First-principles data

When an ordered monolayer of the sulfonic acid C12H26O3S (R-SO3H → RSO3* + H*, R = dodecyl, H* on a surface anion) on bare m-HfO2(001) surface (coverage 2.53 molecules nm⁻², 2 per surface cell) is calculated with r²SCAN+rVV10 on rev-vdW-DF2 geometries (remark: this kind of calculation missed its lab check; such changes were mostly too negative; includes a rearrangement of the surface), the work function change upon coating (vacuum level shift, no band bending) is -1.32 eV.
When Nb in place of one Ni atom 4.0 Å below the Ni/Si-terminated NiSi(111) surface (axes b < a < c) is calculated with rev-vdW-DF2 (remark: this method missed its lab check on pure metals), the incorporation energy of Nb in place of Ni with respect to crystalline Nb and ferromagnetic crystalline Ni is 1.65 eV.